DFT results

Formula, Symmetry, System, Theory, DOS within ~0.2 eV of E_F [states/eV per atom]
Ru2Mo, "P6_3/mmc, #194", "(0001) surface plane, 6.5 Å thin film", HSEsol, 0.886
Sn2PdMg2, "I4_1/amd, #141", -, DFT-LDA, 0.250